DFT results

Crystal & Symmetry & System & Method & Remark & Result \\
\hline
elementary step Al(C$_2$H$_5$)Br$_2$* → AlBr$_2$* + C$_2$H$_5$* on Al$_3$Sc(111) with mixed Al/Sc termination & - & - & rev-vdW-DF2 & - & Al-C separation at the saddle point for the dissociating bond 2.61 Å; TS imaginary mode frequency with a frozen slab (absolute value) 140 cm⁻¹; Bader charge on the adsorbate in the transition state (net) -1.28 e; zero-point vibrational energy correction to the forward reaction barrier -0.02 eV \\
Cr2B & I4/mcm & r2SCAN structure & HSE06 + Boltzmann transport with a constant mean free path & the same calculation in r2SCAN missed its lab check; the lattice has imaginary phonons at 295 K in one or more functionals; so anisotropic that a polycrystal's value can lie far from the mean & 295 K Hall concentration (unsigned, from the mean Hall coefficient) 1.73 ×10²² cm⁻³; ratio of Hall mobility to mean free path (in nm) at 295 K 3.12 cm² V⁻¹ s⁻¹ \\
Ru at the bcc Mo Σ13 (510)[001] symmetric tilt boundary & - & areal solute density 1/0.76 nm⁻² & r2SCAN meta-GGA & only its sign was checked against measurements & Δ(2γ_int) per solute atom in the Rice-Wang model, solute at its most stable site on either fracture surface (negative = embrittling) -0.32 eV; change in work of separation per unit area (solute at its most stable site on either fracture surface) -0.07 J m⁻² \\
low-density a-InGaZnO$_4$ (ρ = 4.75 g/cm³) & - & O atom (bonded to 2 In, 1 Ga and 1 Zn; 3.10 Å from the defect) at an O vacancy holding one H (charge +1; as H on metal; the missing O was bonded to 2 Ga and 1 Zn; nearest metals Zn at 2.0 Å, Ga at 2.5 Å, Ga at 3.3 Å, In at 3.6 Å and In at 3.7 Å) & LAK on r²SCAN geometries & such values missed their lab check; a learned potential made the glass; includes a lasting rearrangement of the glass; the sign means little, as η is near 1 & ¹⁷O quadrupolar coupling constant C_Q 3.04 MHz \\
silicon-doped ZrO$_2$, antipolar orthorhombic phase (Pbca), dopant concentration 6.25% of cation sites & - & lattice-matched to the polar phase's (001) plane under 0% biaxial strain, own minimum-energy orientation, cation disorder from a single Zr$_{30}$Si$_2$O$_{64}$ SQS & r2SCAN meta-GGA & not checked against measurements & smallest pseudocubic lattice constant 5.060 Å; intermediate pseudocubic lattice parameter 5.072 Å; longest edge of the pseudocubic cell 5.328 Å \\
amorphous Si$_3$N$_4$ with NH$_2$ and NH surface densities of 4.3 and 4.3 nm⁻² & - & etch step (*N)2SiF2 + HF(g) + NH3(g) → (*N)SiF3 + *NH + NH3(g) (HF breaking the Si-N back bond, with NH3 as the proton's relay; once the site has reacted with 1 HF), central Si with r(Si–F) = 1.59, 1.61 Å and r(Si–N) = 1.73, 1.75 Å before reaction, scissile bond 1.75 Å, A$_{cell}$ = 1.16 nm² & RPBE//r²SCAN+rVV10 & r2SCAN+rVV10 missed its lab check on barriers; a lower path may exist; its edge-sharing tetrahedra may be unusually reactive; one patch of a glass that a learned potential made; one site of one small amorphous model; the surface is metastable, as it has a lower form & activation energy E$_a$ with respect to the adsorbed reactant state 1.69 eV; relative TS energy (separated reactants = 0) 1.06 eV; reverse barrier from the adsorbed products 2.26 eV \\
Si dopant on the Zn sublattice at the (21-30)-plane 180° domain wall in wurtzite ZnO & - & an IDB* broken by a kink at every 2.5 cells, which steps forward by shifting these kinks along, carrying one defect of charge +2 on every 89 Å² of wall & LDA on r²SCAN+rVV10 geometries & not checked against measurements & barrier to domain-wall motion in the defect-free reference, same wall area 0.524 eV \\
loss of one H atom from adsorbed SiH$_2$Cl$_2$ to the Ru(0001) surface, leaving SiHCl$_2$* and H* & - & - & RPBE//rev-vdW-DF2 & it probably has a faster way to split; no saddle, as the path falls straight to the products; a reactant or product has no intact minimum & highest energy on the proposed pathway, relative to the vapour-phase reactant 0.48 eV \\
gas-phase DEA pathway of MgI(NH$_2$) with MgI⁻ as the ionic fragment and NH$_2$ as the neutral fragment & - & - & CCSD(T)//ωB97X-D3(BJ) & not checked against measurements & thermodynamic threshold energy at 0 K 1.79 eV \\
clean RuAl(110) slab & - & N atom (bonded to 3 C and Al) of intact adsorbed AlH3(NMe3), surface coverage 1.00 nm⁻² & r²SCAN ΔSCF on r²SCAN+rVV10 geometries & not checked against measurements; partly dissociated, with a bond stretched by over 18% & initial-state part of the N 1s shift (relative to N bonded to 3 C and Al in gaseous AlH3(NMe3), after adding the adsorbate-free surface's work function) 0.95 eV \\
B(OH)$_2$-NHB(NH$_2$)$_2$ in water & - & initial state, bond at the dash not yet attacked & ωB97M-V/SMD//B3LYP-D4 & - & WBI(B–N_leaving) 1.03; IAO partial charge of the central B 0.92 e; leaving N atom charge (IAO) -0.88 e; HOMO level -9.137 eV; orbital energy of the possibly diffuse LUMO 0.571 eV \\
amorphous Ga-Zn-O with Ga:Zn = 2:1 & - & Ga atom (neighbours O at 1.89, 1.91 and 1.93 Å; nearest metal Zn at 2.81 Å; 2.07 Å from the defect) with the most spin in its sphere at an O vacancy holding one H (charge 0; as H on metal; the missing O was bonded to 2 Ga and 1 Zn; nearest metals Ga at 1.7 Å, Ga at 2.1 Å, Zn at 2.2 Å, Ga at 3.1 Å and Ga at 3.3 Å) & LAK on r²SCAN geometries & a learned potential made the glass; it may ionize in a larger cell; this form is never the stable one in HSE06 & atomic s spin population ρ$_s$ in the PAW sphere 0.174 electrons; p-orbital spin population in the atom's PAW sphere 0.096 electrons; d-projected spin population within the atomic PAW sphere 0.003 electrons \\